DFT results

Within r2SCAN, Tl<sub>2</sub>MoO<sub>4</sub> [C2, monoclinic] is found to have a largest shear thickness coupling k2 of 2.7 %.
Y3RuO7 [C2221] was studied in r²SCAN and HSE06, where its largest shear thickness coupling k2 equals 0.1 %, its largest clamped film e31f equals 0.20 C/m² and its largest harvesting figure equals 0.1 GPa.
Ga<sub>2</sub>SeS<sub>2</sub> [Cc, monoclinic] was studied in r2SCAN, where its largest shear thickness coupling k2 equals 1.7 %, its largest clamped film e31f equals 0.27 C/m² and its largest harvesting figure equals 0.71 GPa.
ZnS [P3m1, trigonal] was studied in r2SCAN, where its largest shear thickness coupling k2 equals 0.4 %, its largest clamped film e31f equals 0.15 C/m² and its largest harvesting figure equals 0.31 GPa.
ordered GaAs<sub>0.25</sub>P<sub>0.75</sub> [P-43m, cubic] was studied in r2SCAN, where its largest shear thickness coupling k2 equals 0.4 %, its largest clamped film e31f equals 0.17 C/m² and its largest harvesting figure equals 0.3 GPa.
ordered Ga<sub>0.75</sub>Al<sub>0.25</sub>P [I-42m, tetragonal] was studied in r2SCAN, where its largest shear thickness coupling k2 equals 0.2 %, its largest clamped film e31f equals 0.10 C/m² and its largest harvesting figure equals 0.1 GPa.
Gd<sub>3</sub>MnGaS<sub>7</sub> [P6<sub>3</sub>, hexagonal] was studied in r²SCAN and HSE06, where its largest shear thickness coupling k2 equals 6.1 %, its largest clamped film e31f equals 0.58 C/m² and its largest harvesting figure equals 2.1 GPa.
Within r²SCAN+rVV10 and r²SCAN, Ba<sub>2</sub>MgSbAs [Cmc2<sub>1</sub>, orthorhombic] is found to have a largest shear thickness coupling k2 of 18.0 %, a largest clamped film e31f of 1.01 C/m² and a largest harvesting figure of 6.6 GPa.
Within r2SCAN, MgInAlO<sub>4</sub> [P4<sub>1</sub>22, tetragonal] is found to have a largest shear thickness coupling k2 of 0.0 %, a largest clamped film e31f of 0.01 C/m² and a largest harvesting figure of 0 GPa.
Within r²SCAN+rVV10 and r²SCAN, CdInSbTe [R3m, rhombohedral] is found to have a largest shear thickness coupling k2 of 0.0 %, a largest clamped film e31f of 0.03 C/m² and a largest harvesting figure of 0 GPa.
Within r2SCAN, Ca<sub>2</sub>Ga<sub>2</sub>SiO<sub>6</sub>(OH)<sub>2</sub> [I-42m, tetragonal] is found to have a largest shear thickness coupling k2 of 1.4 %, a largest clamped film e31f of 0.22 C/m² and a largest harvesting figure of 0.75 GPa.
Within r2SCAN, Ga<sub>3</sub>Al<sub>2</sub>P<sub>3</sub>S<sub>3</sub> [Pmm2, orthorhombic] is found to have a largest shear thickness coupling k2 of 1.8 %, a largest clamped film e31f of 0.23 C/m² and a largest harvesting figure of 0.67 GPa.
Within r2SCAN, Bi<sub>2</sub>Cu<sub>2</sub>O<sub>2</sub>TeS [P4mm, tetragonal] is found to have a largest shear thickness coupling k2 of 2.0 %, a largest clamped film e31f of 0.54 C/m² and a largest harvesting figure of 0.31 GPa.
MnCr<sub>2</sub>Se<sub>2</sub>S<sub>2</sub> [F-43m, cubic] was studied in r²SCAN and HSE06, where its largest shear thickness coupling k2 equals 0.0 %, its largest clamped film e31f equals 0.02 C/m² and its largest harvesting figure equals 0 GPa.
SrCu<sub>2</sub>(BO<sub>3</sub>)<sub>2</sub> [I-42m, tetragonal] was studied in r²SCAN and HSE06, where its largest shear thickness coupling k2 equals 0.1 %, its largest clamped film e31f equals 0.04 C/m² and its largest harvesting figure equals 0.03 GPa.
Ca<sub>3</sub>Mo<sub>2</sub>O<sub>7</sub> [Cc, monoclinic] was studied in r²SCAN+U and HSE06, where its largest shear thickness coupling k2 equals 1.3 %, its largest clamped film e31f equals 0.60 C/m² and its largest harvesting figure equals 2.4 GPa.
Within r²SCAN+rVV10 and r²SCAN, Zn<sub>5</sub>In<sub>2</sub>Te<sub>8</sub> [I-4m2, tetragonal] is found to have a largest shear thickness coupling k2 of 0.0 %, a largest clamped film e31f of 0.02 C/m² and a largest harvesting figure of 0 GPa.
AgCuIn2S4 [I-42m] was studied in r2SCAN, where its largest shear thickness coupling k2 equals 2.7 %, its largest clamped film e31f equals 0.31 C/m² and its largest harvesting figure equals 0.9 GPa.
CdGaSbS [R3m, rhombohedral] was studied in r²SCAN+rVV10 and r²SCAN, where its largest shear thickness coupling k2 equals 0.1 %, its largest clamped film e31f equals 0.07 C/m² and its largest harvesting figure equals 0 GPa.
Within r²SCAN+U and HSE06, TmCrO4 [I4122] is found to have a largest shear thickness coupling k2 of 0.1 %, a largest clamped film e31f of 0.14 C/m² and a largest harvesting figure of 0.22 GPa.
AuAl<sub>5</sub>S<sub>8</sub> [F-43m, cubic] was studied in r2SCAN, where its largest shear thickness coupling k2 equals 0.3 %, its largest clamped film e31f equals 0.13 C/m² and its largest harvesting figure equals 0.17 GPa.
MnInTeO<sub>6</sub> [Pc, monoclinic] was studied in r²SCAN+U and HSE06, where its largest shear thickness coupling k2 equals 4.6 %, its largest clamped film e31f equals 1.15 C/m² and its largest harvesting figure equals 10.8 GPa.
Within r²SCAN+rVV10 and r²SCAN, ZnInGaSe3S [P1] is found to have a largest shear thickness coupling k2 of 1.7 %, a largest clamped film e31f of 0.24 C/m² and a largest harvesting figure of 0.66 GPa.
Within r2SCAN, Nd<sub>2</sub>AlO<sub>3</sub>N [I4mm, tetragonal] is found to have a largest shear thickness coupling k2 of 2.7 %, a largest clamped film e31f of 1.04 C/m² and a largest harvesting figure of 4.4 GPa.